Computed values

| compound | case | functional | remark | O-Si distance in the transition state (breaking bond) [Å] | magnitude of the transition state's imaginary frequency (rigid slab) [cm-1] | net Bader charge on the adsorbate in the transition state [e] | zero-point correction to the forward barrier [eV] |
|---|---|---|---|---|---|---|---|
| the reaction SiH3OC(CH3)(CHC(CH3)(O))* → acac* + SiH3* on Mo(321) | acac: acetylacetonate | rev-vdW-DF2 | it probably has a faster way to split | 2.08 | 85 | -1.71 | -0.09 |